Computed values

crystal; case; functional; remark; result
bare (110) face of copper; "reaction MoCl5 → MoCl4* + Cl* at a full inhibitor layer of aniline (bound by aniline → C6H6N* + ½ H2; 3.7 per nm²), less one molecule per cell,, 10 Pa gas pressure, 1.08 nm² cell"; transition-state theory on r²SCAN+rVV10; "not checked against measurements; other bonds change too; the inhibitors move aside, over an unknown barrier; the product can fall back, so it assumes a further step that takes 1 s; with estimated vibrations"; "log10 of the net rate per site in s⁻¹, ignoring competing reactions (250 °C) 1.0; log10 of the net rate per site in s⁻¹, ignoring competing reactions (400 °C) 0.9; log10 of the net rate per site in s⁻¹, ignoring competing reactions (550 °C) 0.9"
bare (110) face of tungsten; "MoCl5 adsorbed on a full inhibitor layer of 1-octanethiol (bound by OctSH → C8H17S* + ½ H2; 6.1 per nm²), surface cell area 1.48 nm²"; rev-vdW-DF2//r²SCAN+rVV10; "not checked against measurements; the adsorbed precursor is ionized, so this holds only at about one per cell"; molecular adsorption energy (negative if bound) -0.78 eV